DFT results

LiHSe (lithium hydroselenide) (Ama2) | PET-OMAD-S (machine-learned potential) (remark: doubtful: it relaxed to a cell whose proportions differ from the given one's by over 8%) | formation enthalpy: -0.6 eV per atom
Ti3Te2 (I4/mmm) | rev-vdW-DF2 (remark: doubtful: it includes the strain energy of another functional's geometry) | formation enthalpy: -0.5 eV per atom
Pb<sub>2</sub>Mn<sub>2</sub>S<sub>3</sub>Te (Pm) | MACE-MPA-0 (machine-learned potential) (remark: doubtful: it relaxed to a cell whose proportions differ from the given one's by over 8%) | formation enthalpy: -0.4 eV per atom
Na2La2Se3S (Cm) | PBEsol | formation enthalpy: -1.8 eV per atom
NaHgInBr<sub>6</sub> (P312) | rVV10 (remark: doubtful: it includes the strain energy of another functional's geometry) | formation enthalpy: -1.1 eV per atom
CaAg2Sn (P4/mmm) | PBEsol | formation enthalpy: -0.3 eV per atom
Zr3Ti3AgIn (R3) | r2SCAN+D3(BJ)-ATM | formation enthalpy: -0.1 eV per atom
ScGeSe<sub>3</sub> (Cmc2<sub>1</sub>) | rVV10 | formation enthalpy: -0.9 eV per atom